Task: estimate the Stillinger-Weber (force field) result for Cd5Zn2Se2Te5 (space group R3m) (+0.8% uniaxial strain along [0001]).
Answer: ΔE vs. the undeformed cell 0.410 meV per atom and uniaxial normal stress (compression negative) 0.541 GPa

Q: What does DFT-PBEsol give for Al₄PtNiCo₂ (space group Pmm2)?
A: The ρ is 8.126 g/cm^3, the average nearest-neighbor distance ⟨dNN⟩ is 2.471 Å, the a-axis lattice constant is 2.966 Å, the cell length b is 4.071 Å, the unit-cell parameter c is 8.116 Å and the average nearest-neighbor distance at the 14-coordinate Pt site is 2.712 Å.

Task: estimate the DFT (r2SCAN) result for NaHgSe (space group C2/m).
Answer: mh* (harmonic average over directions) 0.514 m_0

Q: What does SevenNet-0 (machine-learned potential) give for Ba5SSe4 (space group Immm)?
A: The softest optical mode frequency at q = 0 (negative if unstable) is 46.59 cm^-1.

Q: What does HSE06+D3(BJ) give for C8H7BrO2Ru (space group P-1) (at 2 GPa)?
A: The computed lowest direct band-gap energy E_dir is 3.841 eV.

Task: estimate the DFT-PBEsol result for MgAu₂Gd (space group Fm-3m).
Answer: average DOS within approximately ±0.2 eV of the Fermi level 0.638 states/eV per atom, average Fermi velocity 6.322 10⁵ m/s, spin polarisation near the Fermi level -4.18 %, GH 16.04 GPa, Young's modulus E in the Hill approximation 45.44 GPa and elastic stiffness coefficient c11 118.6 GPa

Task: estimate the EAM (force field) result for Pt4AuCu5 (space group P4/mmm) (remark: without LO-TO splitting).
Answer: highest Γ-point phonon frequency 235 cm^-1

Q: What does DFT (r2SCAN) give for BiAlH6 (space group Fm-3m)?
A: The average DOS within approximately ±0.2 eV of the Fermi level is 0.065 states/eV per atom.